HSE06 predicts that BaSrMgGa2Sb4 (Cm) (lattice parameters set to BaSrMgGa2As4 values) has a calculated band gap of 0.0 eV.